Simulation summary

PBEsol predicts that Mn2Fe3Co2 (Cm) (+5.4% shear strain between [010] and [001]) has a mean density of states in a window of roughly ±0.2 eV centred on EF of 1.507 states/eV per atom, a spin polarisation of the electronic states near the Fermi level of 13.57 %, a maximum site-projected spin moment of 2.249 Bohr magnetons, a total energy per atom referenced to zero strain of 8.096 meV per atom and a shearing stress (τ) of 4.441 GPa.
PBEsol gives Hf4GaGeB2 (P-6m2) a mean density of states in a window of roughly ±0.2 eV centred on EF of 0.515 states/eV per atom, a Hill shear modulus of 77.58 GPa, a Young's modulus (Voigt–Reuss–Hill average) of 192.7 GPa, a single-crystal elastic constant C11 of 230.3 GPa, a single-crystal elastic constant C12 of 76.43 GPa and a single-crystal elastic constant C13 of 80.56 GPa.
r2SCAN gives Ag2Au2Sn (P3m1) (keeping the In2Au2Sn lattice) (remark: doubtful) a mean density of states in a window of roughly ±0.2 eV centred on EF of 0.350 states/eV per atom.
r2SCAN predicts that Y2Pd3ZnSi4 (P-4m2) (-2% (001) biaxial strain) has a mean density of states in a window of roughly ±0.2 eV centred on EF of 0.285 states/eV per atom and an average in-plane stress (σxx + σyy)/2 (tensile > 0) of -1.393 GPa.
r2SCAN+D3(BJ) gives Hf2TiSe4Te2 (Cm) a mean density of states in a window of roughly ±0.2 eV centred on EF of 0.199 states/eV per atom.
HSE06 predicts that MgHf4N5 (Immm) (keeping the MgTi4N5 lattice) has a mean density of states in a window of roughly ±0.2 eV centred on EF of 0.152 states/eV per atom.
WC gives Zr2MoGe2 (P4/mbm) (+3% biaxial strain in the (100) plane) (remark: doubtful: the k-mesh, or the interpolation on it, may be too coarse) a mean density of states in a window of roughly ±0.2 eV centred on EF of 0.348 states/eV per atom.
HLE17 predicts that Ti3WCo2Ge3 (Amm2) has a mean density of states in a window of roughly ±0.2 eV centred on EF of 0.662 states/eV per atom.